DFT results

Compound	Space group	System	Functional	Largest instantaneous moment of a d shell [μB]
CoRh	Amm2	on the lattice of FeCo	PBEsol+DMFT	1.502